- NiSi, (001)-cut slab, thickness ≈ 14 Å, Co substituted for the outermost Ni: DFT-LDA D(E) averaged from about 0.2 eV below to about 0.2 eV above E_F 0.307 states/eV per atom
- TaN, (10-10)-cut slab, thickness ≈ 8 Å, Ru substituted for the outermost Ta: GGA-PBEsol D(E) averaged from about 0.2 eV below to about 0.2 eV above E_F 0.434 states/eV per atom
- TiHfSi2 [No. 31], (100) facet, t_film = 9.2 Å: vdW-DF-cx D(E) averaged from about 0.2 eV below to about 0.2 eV above E_F 0.468 states/eV per atom
- L10 PdZn [P4/mmm], (101) surface, 4.4 Å film: r²SCAN D(E) averaged from about 0.2 eV below to about 0.2 eV above E_F 0.301 states/eV per atom
- Al, (001) facet, t_film = 8.0 Å: MS2 (remark: doubtful) D(E) averaged from about 0.2 eV below to about 0.2 eV above E_F 0.461 states/eV per atom
- MoPt2-type Ni2V, (001) facet, t_film = 11.3 Å: GGA-PBE D(E) averaged from about 0.2 eV below to about 0.2 eV above E_F 1.258 states/eV per atom
- Co, (001) film, about 12 Å thick: RPBE D(E) averaged from about 0.2 eV below to about 0.2 eV above E_F 1.196 states/eV per atom, spin polarization near E_F -77.26 %, max. atomic spin moment m_s 1.832 Bohr magnetons
- PtCo5 [No. 10], (001) facet, t_film = 6.1 Å: GGA-PBEsol D(E) averaged from about 0.2 eV below to about 0.2 eV above E_F 1.410 states/eV per atom, spin polarization near E_F -78.24 %, max. atomic spin moment m_s 1.913 Bohr magnetons
- PdCo, (11-20)-cut slab, thickness ≈ 8 Å, Pt substituted for the outermost Pd: GGA-PBE D(E) averaged from about 0.2 eV below to about 0.2 eV above E_F 1.251 states/eV per atom, spin polarization near E_F -82.27 %, max. atomic spin moment m_s 1.998 Bohr magnetons
- AlSb, (100) film, about 14 Å thick, with Bi for the outermost Sb: PW91 D(E) averaged from about 0.2 eV below to about 0.2 eV above E_F 0.442 states/eV per atom
- GaIn2Te3 [No. 71], (100) facet, t_film = 4.3 Å: r²SCAN D(E) averaged from about 0.2 eV below to about 0.2 eV above E_F 0.507 states/eV per atom
- W3GeSi5 [No. 42], (100) facet, t_film = 4.6 Å: GGA-PBEsol D(E) averaged from about 0.2 eV below to about 0.2 eV above E_F 0.740 states/eV per atom
- beta-ZrSi: WC D(E) averaged from about 0.2 eV below to about 0.2 eV above E_F 0.275 states/eV per atom
- hcp Re, (11-20) facet, t_film = 9.7 Å: r²SCAN D(E) averaged from about 0.2 eV below to about 0.2 eV above E_F 0.664 states/eV per atom
- TiMo, (010) film, about 12 Å thick ({110} on the underlying cubic axes), with Al for the outermost Ti: GGA-PBE D(E) averaged from about 0.2 eV below to about 0.2 eV above E_F 0.959 states/eV per atom
- Al3AgLa [No. 107], (100) facet, t_film = 10.9 Å: DFT-LDA D(E) averaged from about 0.2 eV below to about 0.2 eV above E_F 0.528 states/eV per atom
- MoP, (10-10) film, about 14 Å thick, with As for the outermost P: GGA-PBE D(E) averaged from about 0.2 eV below to about 0.2 eV above E_F 0.524 states/eV per atom
- TaHfS2Te2 [No. 10]: optB86b-vdW D(E) averaged from about 0.2 eV below to about 0.2 eV above E_F 0.494 states/eV per atom
- Ti2GeSi3 [No. 5]: r²SCAN D(E) averaged from about 0.2 eV below to about 0.2 eV above E_F 0.341 states/eV per atom
- Zr3CN2 [No. 139], (001) facet, t_film = 20.9 Å: GGA-PBEsol D(E) averaged from about 0.2 eV below to about 0.2 eV above E_F 0.256 states/eV per atom
- TaTiSi2, (100) film, about 10 Å thick (on the ordered crystal's own axes), with W for the outermost Ti: PBE+rVV10L (remark: doubtful) D(E) averaged from about 0.2 eV below to about 0.2 eV above E_F 0.715 states/eV per atom
- Sn2Si2Ge3C [No. 8]: GGA-PBE D(E) averaged from about 0.2 eV below to about 0.2 eV above E_F 0.183 states/eV per atom
- PtPdSTe [No. 160], two-dimensional crystal, 1L nanosheet: DFT-LDA D(E) averaged from about 0.2 eV below to about 0.2 eV above E_F 0.631 states/eV per atom
- GaCuCoAs [No. 31], (010) facet, t_film = 17.3 Å: GGA-PBE D(E) averaged from about 0.2 eV below to about 0.2 eV above E_F 0.540 states/eV per atom